At the PBEsol level, Na7InS3 (space group I4/mmm) (wavelength: 633, thickness: 10) shows a minimum ħω_p over polarizations of 0.00 eV, a second-highest principal plasma energy divided by the highest of 1, a transparency bandwidth above the lowest plasmon energy of 0.49 eV, a reflectivity at 633 nm of 27 %, a plasmonic FOM (−Re ε/Im ε) at 633 nm of 0.00 and a CIE 1976 lightness (L*) of 44.